Computed values

revTPSS run on Ni4Ga2AlSi4P (space group P-42m, No. 111) finished: volume = 13.4 Å³ per atom